{"compound": "tetragonal In2CuSc", "space_group": "I4/mmm", "method": "r²SCAN", "remark": "metallic, and in good metals electrons carry most of the heat", "bulk-to-shear modulus ratio": 1.85, "P-wave velocity VP [km s⁻¹]": 4.39, "sound velocity vT (shear mode) [km s⁻¹]": 2.46, "average elastic wave velocity vm [km s⁻¹]": 2.74, "Debye temp. [K]": 303, "minimal lattice thermal conductivity (k_min) [W/(m K)]": 0.72}
{"compound": "monoclinic Sc6AuSe5", "space_group": "C2/m", "method": "r²SCAN", "remark": "metallic, and in good metals electrons carry most of the heat", "bulk-to-shear modulus ratio": 1.61, "P-wave velocity VP [km s⁻¹]": 5.01, "sound velocity vT (shear mode) [km s⁻¹]": 2.92, "average elastic wave velocity vm [km s⁻¹]": 3.23, "Debye temp. [K]": 350, "minimal lattice thermal conductivity (k_min) [W/(m K)]": 0.80}
{"compound": "TiW", "space_group": "Pmma", "method": "r²SCAN", "remark": "metallic, and in good metals electrons carry most of the heat", "bulk-to-shear modulus ratio": 3.08, "P-wave velocity VP [km s⁻¹]": 4.70, "sound velocity vT (shear mode) [km s⁻¹]": 2.24, "average elastic wave velocity vm [km s⁻¹]": 2.52, "Debye temp. [K]": 296, "minimal lattice thermal conductivity (k_min) [W/(m K)]": 0.80}
{"compound": "monoclinic Sc6Ge2AsS3", "space_group": "C2/m", "method": "r²SCAN", "remark": "metallic, and in good metals electrons carry most of the heat", "bulk-to-shear modulus ratio": 1.48, "P-wave velocity VP [km s⁻¹]": 6.37, "sound velocity vT (shear mode) [km s⁻¹]": 3.80, "average elastic wave velocity vm [km s⁻¹]": 4.21, "Debye temp. [K]": 466, "minimal lattice thermal conductivity (k_min) [W/(m K)]": 1.1}
{"compound": "monoclinic IrNbSe4", "space_group": "Cm", "method": "r2SCAN+rVV10", "bulk-to-shear modulus ratio": 2.11, "P-wave velocity VP [km s⁻¹]": 3.12, "sound velocity vT (shear mode) [km s⁻¹]": 1.68, "average elastic wave velocity vm [km s⁻¹]": 1.88, "Debye temp. [K]": 200, "minimal lattice thermal conductivity (k_min) [W/(m K)]": 0.46}
{"compound": "rhombohedral Al7Cu2Ba3", "space_group": "R-3m", "method": "r²SCAN", "remark": "metallic, and in good metals electrons carry most of the heat", "bulk-to-shear modulus ratio": 1.62, "P-wave velocity VP [km s⁻¹]": 4.67, "sound velocity vT (shear mode) [km s⁻¹]": 2.72, "average elastic wave velocity vm [km s⁻¹]": 3.01, "Debye temp. [K]": 318, "minimal lattice thermal conductivity (k_min) [W/(m K)]": 0.70}
{"compound": "monoclinic rubidium hexacyanocobaltate(III) (Rb3Co(CN)6)", "space_group": "P21/c", "method": "r²SCAN", "bulk-to-shear modulus ratio": 3.05, "P-wave velocity VP [km s⁻¹]": 3.26, "sound velocity vT (shear mode) [km s⁻¹]": 1.56, "average elastic wave velocity vm [km s⁻¹]": 1.75, "Debye temp. [K]": 193, "minimal lattice thermal conductivity (k_min) [W/(m K)]": 0.48}
{"compound": "C13H16N2S", "space_group": "P-1", "method": "r2SCAN+rVV10", "bulk-to-shear modulus ratio": 2.08, "P-wave velocity VP [km s⁻¹]": 3.69, "sound velocity vT (shear mode) [km s⁻¹]": 2.00, "average elastic wave velocity vm [km s⁻¹]": 2.23, "Debye temp. [K]": 315, "minimal lattice thermal conductivity (k_min) [W/(m K)]": 0.96}